First-principles data

Task: estimate the PET-OMat-S (machine-learned potential) result for SrMgPd2Ga [I-4m2, #119].
Answer: E_f -0.65 eV per atom

Q: What does PET-MAD-S 1.6 (machine-learned potential) give for HfTi3Ga2Si4 [Cm, #8]?
A: The E_f is -0.53 eV per atom.

Task: estimate the DFT-PBEsol result for Ag3GeTe4 [Pmn2_1, #31].
Answer: E_f -0.01 eV per atom

Task: estimate the DFT-PBEsol result for La4Y2C3Se3 [C2/m, #12].
Answer: E_f -1.05 eV per atom

Task: estimate the DFT-HSE06 result for Zn4STe3 [I-42m, #121].
Answer: E_f -0.67 eV per atom

Q: What does SevenNet-0 (machine-learned potential) give for HfZr2Fe [Cmc2_1, #36]?
A: The E_f is -0.14 eV per atom.

Task: estimate the DFT-PBEsol result for La3Ga3Ge [Imm2, #44].
Answer: E_f -0.71 eV per atom

Task: estimate the DFT-HSE06 result for Hf3Se [Cmcm, #63] (remark: doubtful: it includes the strain energy of another functional's geometry).
Answer: E_f -0.64 eV per atom

Q: What does DFT-HSE06 give for Ta5Ru3 [P4/mmm] (remark: doubtful: it includes the strain energy of another functional's geometry)?
A: The E_f is -0.41 eV per atom.

Task: estimate the DFT-PBEsol result for ScNbO4 [C2/m].
Answer: E_f -3.14 eV per atom

Task: estimate the DFT-HSE06 result for Co8Cu [I4/mmm, #139] (remark: doubtful: it includes the strain energy of another functional's geometry).
Answer: E_f -0.06 eV per atom

Task: estimate the BLYP+D3(BJ) result for Ba2AlBiO6 [Fm-3m, #225].
Answer: E_f -2.54 eV per atom

Task: estimate the PBEsol+D3 result for BSi2P [I-42d, #122].
Answer: E_f -0.20 eV per atom

Task: estimate the LAK result for Pd3Pt3NiSn [Amm2, #38] (remark: doubtful: it includes the strain energy of another functional's geometry).
Answer: E_f -0.14 eV per atom

Task: estimate the DFT (LDA) result for Ga5PAs3Sb [Imm2, #44].
Answer: E_f -0.27 eV per atom

Task: estimate the BEEF-vdW result for ScPd2In7 [I4/mmm, #139] (remark: doubtful: it includes the strain energy of another functional's geometry).
Answer: E_f -0.30 eV per atom